## amorphous Ga-Zn-O with Ga:Zn = 2:1, O atom (bonded to 2 Ga and 1 Zn; 2.34 Å from the defect) at an O vacancy (charge +2; the missing O was bonded to 3 Ga; nearest metals Ga at 2.1 Å, Ga at 2.1 Å, Ga at 2.6 Å, Ga at 2.8 Å and Zn at 2.9 Å)
HSE06 on r²SCAN geometries results
remark: such values missed their lab check; a learned potential made the glass
¹⁷O NMR quadrupolar coupling parameter C_Q: 5.82 MHz

## amorphous Ga-Zn-O with Ga:Zn = 5:1, O atom (bonded to 3 Ga; 3.09 Å from the defect) at an O vacancy holding one H (charge +1; as H on metal; the missing O was bonded to 3 Ga; nearest metals Ga at 1.7 Å, Ga at 1.8 Å, Ga at 2.6 Å, Ga at 3.3 Å and Ga at 3.4 Å)
r²SCAN results
remark: such values missed their lab check; a learned potential made the glass; includes a lasting rearrangement of the glass
¹⁷O NMR quadrupolar coupling parameter C_Q: 5.82 MHz
electric field gradient asymmetry parameter: 0.47

## amorphous In-Ga-O with In:Ga = 1:2, O atom (bonded to 1 In and 2 Ga; 3.60 Å from the defect) at interstitial H (charge -1; as a hydroxyl; nearest metals Ga at 2.3 Å, Ga at 2.5 Å, In at 2.5 Å, Ga at 2.9 Å and In at 3.0 Å)
r²SCAN results
remark: such values missed their lab check; a learned potential made the glass; metals trap two of the electrons, and in HSE06 such forms are almost never as stable as charge +1; includes a lasting rearrangement of the glass
¹⁷O NMR quadrupolar coupling parameter C_Q: 5.18 MHz
electric field gradient asymmetry parameter: 0.18

## amorphous In-Ga-O with In:Ga = 2:1, O atom (bonded to 3 In and 1 Ga at 1.89 to 2.40 Å), quenched structure 8, no defects
LAK on r²SCAN geometries results
remark: such values missed their lab check; a learned potential made the glass
¹⁷O NMR quadrupolar coupling parameter C_Q: 1.39 MHz

## amorphous 2:3:1 indium-gallium-zinc oxide, O atom (bonded to 2 In, 1 Ga and 1 Zn; 3.52 Å from the defect) at an O vacancy holding two H (charge 0; as two H on metals; the missing O was bonded to 1 In and 2 Ga; nearest metals Ga at 1.8 Å, In at 2.2 Å, Ga at 2.4 Å, Ga at 3.4 Å and Ga at 3.8 Å)
LAK on r²SCAN geometries results
remark: such values missed their lab check; a learned potential made the glass
¹⁷O NMR quadrupolar coupling parameter C_Q: -2.35 MHz

## amorphous 3:2:1 indium-gallium-zinc oxide, O atom (bonded to 1 In and 2 Ga; 2.91 Å from the defect) at interstitial H (charge -1; as a hydroxyl; nearest metals In at 2.6 Å, Zn at 2.6 Å, In at 2.7 Å, Ga at 2.8 Å and Ga at 3.0 Å)
LAK on r²SCAN geometries results
remark: such values missed their lab check; a learned potential made the glass; it may ionize in a larger cell; metals trap two of the electrons, and in HSE06 such forms are almost never as stable as charge +1
¹⁷O NMR quadrupolar coupling parameter C_Q: 3.99 MHz

## amorphous In-Ga-O with In:Ga = 3:1, O atom (bonded to 2 In and 1 Ga at 1.84 to 2.30 Å), quenched structure 8, no defects
LAK on r²SCAN geometries results
remark: such values missed their lab check; a learned potential made the glass
¹⁷O NMR quadrupolar coupling parameter C_Q: 4.80 MHz

## amorphous Ga-Zn oxide (Ga:Zn = 1:1), O atom (neighbours Ga at 1.92 Å (which has 4 O), Ga at 1.94 Å (4 O), Ga at 2.02 Å (4 O), Zn at 2.05 Å (4 O); 3.96 Å from the defect) at an O vacancy (charge +2; the missing O was bonded to 2 Ga and 1 Zn; nearest metals Ga at 2.0 Å, Ga at 2.1 Å, Zn at 2.5 Å, Ga at 3.3 Å and Ga at 3.4 Å)
r²SCAN results
remark: such values missed their lab check; a learned potential made the glass
¹⁷O NMR quadrupolar coupling parameter C_Q: -3.21 MHz
electric field gradient asymmetry parameter: 0.10